First-principles data

At the PBE level, a neutral tin vacancy (next to 1 Ge and 3 Si) in ordered Sn0.5Ge0.25Si0.25 (space group P3m1, #156) (periodic cell with 32 atoms) shows a density of states within about 0.4 eV of the Fermi energy of 0.263 states/eV per atom.
At the PBEsol level, a FeB-type NiY(010) slab (6.1 Å thick layer) shows a density of states within about 0.2 eV of the Fermi energy of 0.671 states/eV per atom.
According to HSE06@PBE, Si (space group C2/m, #12) has a calculated minimum direct band gap of 1.084 eV. Measurements on Si (Fd-3m) find a smallest direct gap of 3.4 eV (298 K, at Γ).
At the PBEsol level, a (010)-oriented surface of TaNb2N3 (tantalum niobium nitride) (space group Cm, #8) (7.3 Å thick layer) shows a density of states within about 0.2 eV of the Fermi energy of 0.557 states/eV per atom.